Simulation summary

formula  space group  theory  remark  formation enthalpy [eV/atom]
rubidium calcium iodide RbCaI3  Pnma  RPBE  doubtful: it includes the strain energy of another functional's geometry  -1.56
AlB3N2P2  Pmm2  LDA  doubtful: it includes the strain energy of another functional's geometry  -0.04
ordered In0.5Ga0.5Se  I222  PBEsol  -  -0.41
lanthanum titanium aluminum oxide LaTiAl2O6  R32  r2SCAN  -  -3.22